| Compound | Case | Theory | Remark | Result |
|---|---|---|---|---|
| α-cristobalite SiO₂(101) surface with 4.9 single silanol groups/nm² | reaction O-H* + NbCl5 → O-NbCl4* + HCl (first ligand exchange), calculated in a cell of 1.63 square nanometers | r2SCAN+rVV10 | - | highest occupied level of the slab (before the step, relative to vacuum) -8.31 eV; lowest unoccupied level of the slab (before the step, relative to vacuum) -1.59 eV; highest occupied level of the slab (after the step, with any gaseous product gone, relative to vacuum) -8.14 eV; lowest unoccupied level of the slab (after the step, with any gaseous product gone, relative to vacuum) -5.17 eV |
| GaN(101̄0) surface with one OH on every surface Ga atom and one H on every surface N atom | etch step *Ga + *OH + HCl(g) → *Ga-Cl + H2O(g) (HCl turning OH into H2O), computational cell spanning 0.99 nm² in the surface plane | r2SCAN+rVV10 | - | highest occupied level of the slab (before the step, relative to vacuum) -6.52 eV; lowest unoccupied level of the slab (before the step, relative to vacuum) -3.64 eV; highest occupied level of the slab (after the step, with any gaseous product gone, relative to vacuum) -6.80 eV; lowest unoccupied level of the slab (after the step, with any gaseous product gone, relative to vacuum) -3.91 eV |
| bare α-Al2O3(1-102) | etch step HF(g) → F (on 1 Al) + H (on 1 O) (HF splitting its H-F bond, starting over Al and O), 1.22 nm² cell | r2SCAN+rVV10 | - | highest occupied level of the slab (before the step, relative to vacuum) -6.57 eV; lowest unoccupied level of the slab (before the step, relative to vacuum) -1.81 eV; change in the cell's outward dipole (with the products adsorbed, from the surface before the step) -0.19 e Å |
| amorphous HfO₂ with 6.7 OH/nm² | inhibitor layer of 3-hexyne (bound by hexyne + H* → C6H11*), 0.8 molecules per nm² in a 1.19 nm² surface cell | r2SCAN+rVV10 | one patch of a glass that a learned potential made; this layer may not form | highest occupied level of the slab (relative to vacuum) -5.12 eV; lowest unoccupied level of the slab (relative to vacuum) -1.42 eV |
| Si(100)-2×1 fully covered by H–Si–Si–OH dimers with the same orientation along the row | inhibitor layer of (dimethylamino)trimethylsilane (bound by SiMe3(NMe2) + H* → SiC3H9* + C2H7N), 0.8 molecules per nm² in a 1.18 nm² surface cell | r2SCAN+rVV10 | - | highest occupied level of the slab (relative to vacuum) -4.78 eV; lowest unoccupied level of the slab (relative to vacuum) -3.24 eV |
| a-Si₃N₄ with 4.3 NH₂/nm² and 4.3 NH/nm² | etch step (*N)3Si(OH) + H2O(g) → (*N)2Si(OH)2 + *NH (H2O breaking the Si-N back bond, with a neighbouring group of the surface as the proton's relay), cleavage of the 1.75 Å bond of the Si initially coordinated by O at 1.65 Å and N at 1.74, 1.75 and 1.77 Å, cell area 1.16 nm² | r2SCAN+rVV10 | one patch of a glass that a learned potential made; one site of one small amorphous model; the surface is metastable, as it has a lower form | highest occupied level of the slab (before the step, relative to vacuum) -4.68 eV; lowest unoccupied level of the slab (before the step, relative to vacuum) -0.86 eV |
| anatase TiO₂(001) bearing 4.7 terminal OH groups per nm², after uptake of 3.1 HCl per nm² | simulation cell with a 1.28 nm² cross-section parallel to the surface | HSE06//r2SCAN+rVV10 | - | highest occupied level of the slab (relative to vacuum) -8.24 eV; lowest unoccupied level of the slab (relative to vacuum) -4.93 eV |
| initially bare wurtzite ZnO(10-10), after adsorbing 3.0 HCl per nm² | 1.34 nm² cell | r2SCAN+rVV10 | - | highest occupied level of the slab (relative to vacuum) -6.66 eV; lowest unoccupied level of the slab (relative to vacuum) -5.33 eV |